Q: What does hybrid DFT (HSE06) give for an O dangling bond (backed by one Si) with F in place of the O near the interface of SiO2 on Si(110) (5.8 Å into the amorphous SiO2 from interface 1) (remark: one site in one model)?
A: The net spin moment (charge state 0) is 0.00 μB, the length of the F atom's shortest bond, to Si (charge state 0) is 1.576 Å and the intrinsic atomic orbital (IAO) charge of the F atom (charge state 0) is -0.54 e.

Task: estimate the hybrid DFT (HSE06) result for the oxygen vacancy with an added hydrogen atom near the interface of orthorhombic HfO2(100) deposited on amorphous SiO2 (in o-HfO2, 0.7 Å away from interface 1) (remark: one site in one model; the passivant doesn't stay bonded at the defect; its depth differs with its charge).
Answer: net spin moment (charge state +2) 1 μB, length of the H atom's shortest bond, to O (charge state +2) 0.968 Å, intrinsic atomic orbital (IAO) charge of the H atom (charge state +2) 0.42 e and largest Hirshfeld spin of one atom, on Hf (charge state +2) 0.34 μB